DFT results

## OsCu₅AgBe₃ in P4mm
LDA results
rigidity modulus: 69 GPa
E-modulus: 184 GPa

## BiGa₂Ge₄SbTe₁₂ in P1
r2SCAN+rVV10 results
rigidity modulus: 15 GPa
E-modulus: 38 GPa

## ZnInAlS₄ in Imma
r2SCAN+rVV10 results
rigidity modulus: 40 GPa
E-modulus: 105 GPa

## Hg3SbO2F6 in R-3m
r2SCAN+rVV10 results
rigidity modulus: 13 GPa
E-modulus: 35 GPa

## ZnBeTe2 in R3m
r2SCAN+rVV10 results
rigidity modulus: 32 GPa
E-modulus: 80 GPa

## Ni₄Be₄P in R3m
PBEsol results
rigidity modulus: 91 GPa
E-modulus: 234 GPa

## CuVO₃ in R3c
r2SCAN+U results
rigidity modulus: 36.2 GPa
E-modulus: 99.8 GPa

## MgHg₂ZnSe₄ in I4̄2m
r2SCAN results
rigidity modulus: 17 GPa
E-modulus: 47 GPa